When Au2HgSiSTe3 (Cm) is calculated with r²SCAN (remark: doubtful), the conduction-band effective mass is 0.25 mₑ. When ScIn3Al3N7 (Cm) is calculated with GGA-PBEsol, the conduction-band effective mass is 0.22 mₑ. We ran GGA-PBEsol on tetragonal Mg$_{2}$CdZn$_{2}$Se$_{5}$ (I$\bar{4}$m2) and found that its conduction-band effective mass is 0.12 mₑ. When lithium niobate-type MgTiO$_{3}$ is calculated with r2SCAN+D3(BJ), the conduction-band effective mass is 1.89 mₑ. We ran r²SCAN on rhombohedral AuGaS$_{2}$ (R$\bar{3}$m) and found that its conduction-band effective mass is 0.27 mₑ. We ran HSE on monoclinic Rb$_{2}$ScSbTe$_{4}$ (P2/m) (remark: doubtful) and found that its conduction-band effective mass is 0.21 mₑ. When tetragonal Y$_{2}$Ge$_{3}$N$_{4}$O$_{3}$ (P$\bar{4}$2$_{1}$m) is calculated with r²SCAN, the conduction-band effective mass is 0.52 mₑ. We ran LDA on GeBiSbTe4 (Pm) (remark: doubtful: the gap is so narrow that the bands may be inverted) and found that its conduction-band effective mass is 0.16 mₑ.